{"compound": "In-Zn-O in the amorphous phase (In:Zn at. ratio 1:2)", "system": "hydroxyl's O at interstitial H (charge +1)", "method": "r2SCAN with half a core hole", "remark": "such values missed their lab check; a learned potential made the glass; some sites aren't minima in HSE06; some sites include a lasting rearrangement of the glass", "shift in the centre of gravity of the O K-edge absorption with respect to the same atom in the absence of the defect, mean across 27 sites [eV]": 1.43, "minimum signed shift among 27 sites of the O K-edge NEXAFS centroid from that of the same atom in the defect-free cell [eV]": 1.11, "maximum signed shift among 27 sites of the O K-edge NEXAFS centroid from that of the same atom in the defect-free cell [eV]": 1.77, "SD (1σ) of the shift in O K-edge XANES centroid energy over 27 sites [eV]": 0.17, "shift of the O K-edge absorption centroid relative to the same atom without the defect, mean over the 3 sites bonded to 2 In [eV]": 1.38, "mean O K-edge XAS centroid shift for the 6 sites bonded to 2 In and 1 Zn, relative to the same atom in the defect-free structure [eV]": 1.50}